DFT results

Task: estimate the DD-r²SCAN result for Ca on Hf's site next to interstitial H in monoclinic HfO2 (P21/c) (net spin 0 μB at charge +1 and 1 μB at charge 0, in a metastable form at charge 0) (remark: one charge is never the lowest (negative U); one vibration describes it poorly; such values missed their lab check).
Answer: effective harmonic phonon energy of the q = +1 potential energy curve in the +1/0 configuration coordinate diagram 84 meV, Huang–Rhys factor on the q = 0 potential energy surface, starting from the q = +1 structure 120 and effective harmonic phonon energy of the q = 0 potential energy curve in the +1/0 configuration coordinate diagram 36 meV